Computed values

PET-MAD-S 1.6 (machine-learned potential) run on ordered SnS0.25Se0.25Te0.5 (No. 166) finished: ΔE_f = -0.3 eV per atom
PET-OMat-S (machine-learned potential) run on HfZrZnN (No. 38), superlattice with a 1 + 1 repeat finished: G_Hill = 83.78 GPa, VRH-averaged elastic modulus E = 209.0 GPa, highest Γ-point phonon frequency of the simulation cell = 542.0 cm^-1, Poisson's ratio ν_H in the Hill approximation = 0.247, longitudinal wave speed c_L in a polycrystal = 5.159 km/s, shear sound speed (polycrystalline) = 2.989 km/s
PBEsol run on Cs2CaMgSb2 (No. 115) finished: conduction-band effective mass = 0.19 m_0
HSE06 run on Fe2Co4ZnSi (No. 123), superlattice with a 1 + 1 repeat finished: net magnetic moment μ = 1.3 μ_B/atom
PBEsol run on VCrSnC (No. 164) finished: atomic volume = 13 Å^3/atom
PBEsol run on Co2Ni2In2BiSb (Pm), 2 + 2 superlattice finished: density of states within about 0.4 eV of the Fermi energy = 0.747 states/eV per atom
r2SCAN run on SrRhNiBiSb (No. 28), superlattice with a 2 + 2 repeat finished: ΔE_f = -0.6 eV per atom
LDA run on mercuric cyanamide (No. 166) finished: conduction-band effective mass = 0.53 m_0
LDA run on TaMo2 (No. 227) (remark: doubtful: it includes the strain energy of another functional's geometry) finished: ΔE_f = 0.1 eV per atom
PBEsol run on ordered Cs0.5Rb0.5AgCdSe2 (No. 115), superlattice with a 1 + 1 repeat finished: conduction-band effective mass = 0.13 m_0
PBEsol run on Ti2TaNbC3 (P21/m), 2 + 2 superlattice finished: density of states within about 0.4 eV of the Fermi energy = 0.376 states/eV per atom
r2SCAN run on TaZrInAl (No. 99) finished: ΔE_f = -0.3 eV per atom
r²SCAN0 run on CsNaZn2P2 (P4mm) finished: theoretical bandgap = 2.0 eV
rev-vdW-DF2 run on ZrSeHI, free-standing 2D crystal finished: theoretical bandgap = 1.8 eV
PBEsol run on KAuAl2O4 (No. 164), superlattice with a 2 + 2 repeat finished: theoretical bandgap = 0.5 eV
PBEsol run on NbPd3 (No. 59) finished: density of states within about 0.4 eV of the Fermi energy = 0.584 states/eV per atom
SevenNet-0 (machine-learned potential) run on LaScAl4 (No. 51), superlattice with a 2 + 2 repeat finished: bulk modulus B_0 = 77 GPa
r²SCAN+D3(BJ) run on ZrVTe4 (No. 164), superlattice with a 2 + 2 repeat finished: ΔE_f = -0.7 eV per atom
LDA run on yttrium nickel borocarbide (No. 139) finished: density of states within about 0.4 eV of the Fermi energy = 0.428 states/eV per atom
SCAN+rVV10 run on ordered Sr0.5Ca0.5MgCu2 (No. 123), superlattice with a 1 + 1 repeat (remark: doubtful: it includes the strain energy of another functional's geometry) finished: ΔE_f = 0.0 eV per atom
r2SCAN run on CoIrNiPtCu6 (No. 6), superlattice with a 1 + 1 repeat finished: net magnetic moment μ = 0.3 μ_B/atom
PBEsol+DMFT run on CoVSe3 (No. 11) finished: largest long-lived d-shell local moment in the paramagnetic state = 0.724 Bohr magnetons, max. d-shell μ_inst = 1.998 Bohr magnetons, quasiparticle mass renormalisation = 1.604
HSEsol run on MnFeNi4Ga2 (No. 123) finished: net magnetic moment μ = 1.1 μ_B/atom
PBEsol run on SrMg2AsP (No. 65), superlattice with a 1 + 1 repeat finished: theoretical bandgap = 0.3 eV
LDA run on Ca2Pt2Zn (No. 71) (remark: doubtful: it includes the strain energy of another functional's geometry) finished: ΔE_f = -0.9 eV per atom
r2SCAN run on TaTiSi2 (P21/m), 4 + 4 superlattice finished: density = 7.925 g cm⁻³, average nearest-neighbor distance = 2.481 Å, length of lattice vector a = 6.472 Å, lattice parameter b = 3.698 Å, lattice parameter c = 9.979 Å, lattice angle β of the conventional cell = 90.02 deg
r2SCAN run on In4TeS (Amm2) finished: density of states within about 0.4 eV of the Fermi energy = 0.305 states/eV per atom
r2SCAN run on AlGaN2 (R3m), 1 + 1 superlattice finished: G_Hill = 121.7 GPa, VRH-averaged elastic modulus E = 304.9 GPa, Poisson's ratio ν_H in the Hill approximation = 0.252, Vickers hardness predicted by an empirical model = 18.38 GPa, longitudinal wave speed c_L in a polycrystal = 8.805 km/s, shear sound speed (polycrystalline) = 5.067 km/s
PET-OMat-S (machine-learned potential) run on ordered Zr2Si0.5Ge0.5 (No. 127), superlattice with a 2 + 2 repeat finished: G_Hill = 85.15 GPa, VRH-averaged elastic modulus E = 207.1 GPa, Poisson's ratio ν_H in the Hill approximation = 0.216, longitudinal wave speed c_L in a polycrystal = 6.011 km/s, shear sound speed (polycrystalline) = 3.617 km/s, Debye temperature derived from elastic moduli = 440.2 K
r2SCAN run on Ga2PSb (Cm) finished: density = 4.993 g cm⁻³, average nearest-neighbor distance = 2.447 Å, length of lattice vector a = 15.15 Å, lattice parameter b = 4.084 Å, lattice parameter c = 7.073 Å, lattice angle β of the conventional cell = 117.4 deg
r2SCAN run on LaBrClI (No. 6), superlattice with a 3 + 3 repeat finished: theoretical bandgap = 3.0 eV
HLE17 run on SrPtSn2Ge (No. 107) finished: theoretical bandgap = 0.0 eV